A neutral manganese vacancy (V_Mn) in Cu4MnSe4 in I-42m (cell size N_atoms = 36) was studied in PBEsol+DMFT, where its long-time d-shell moment in the paramagnet (maximum over sites) equals 3.842 μB and its maximum equal-time d-shell moment equals 3.979 μB.
Within PBEsol+DMFT, a substitutional iridium impurity at the germanium site (Ir_Ge) in A15 niobium-germanium (dopant: Ir, 25%) is found to have a long-time d-shell moment in the paramagnet (maximum over sites) of 0.126 μB and a maximum equal-time d-shell moment of 1.731 μB.
Within PBEsol+DMFT, L10 NiFe is found to have a long-time d-shell moment in the paramagnet (maximum over sites) of 2.235 μB and a maximum equal-time d-shell moment of 2.586 μB.
Within PBEsol+DMFT, Mg2Hg4MnZnTe8 in I-42m is found to have a long-time d-shell moment in the paramagnet (maximum over sites) of 4.823 μB and a maximum equal-time d-shell moment of 4.842 μB.
WCrMn4 in F-43m was studied in PBEsol+DMFT, where its long-time d-shell moment in the paramagnet (maximum over sites) equals 0.790 μB and its maximum equal-time d-shell moment equals 2.264 μB.
A sheet of TiSTe in R-3m (2 layers) was studied in PBEsol+DMFT, where its long-time d-shell moment in the paramagnet (maximum over sites) equals 0.121 μB, its maximum equal-time d-shell moment equals 1.502 μB and its m*/m_band equals 1.150.
Mg7TiH16 in Fm-3m was studied in PBEsol+DMFT, where its long-time d-shell moment in the paramagnet (maximum over sites) equals 1.507 μB and its maximum equal-time d-shell moment equals 2.049 μB.
ordered Ti2Mo0.5W0.5P2 in P4/m was studied in PBEsol+DMFT, where its long-time d-shell moment in the paramagnet (maximum over sites) equals 0.100 μB, its maximum equal-time d-shell moment equals 1.726 μB and its m*/m_band equals 1.115.